Formula, Symmetry, Theory, Mean atomic volume [Å3/atom]
tetragonal FeMnRu₄V₂, #139, PET-OMat-S (machine-learned potential), 13